First-principles data

Q: What does DFT (r2SCAN) give for Tl2Nb3HS6 (P63/mcm)?
A: The shear modulus is 29 GPa and the Young's modulus is 74 GPa.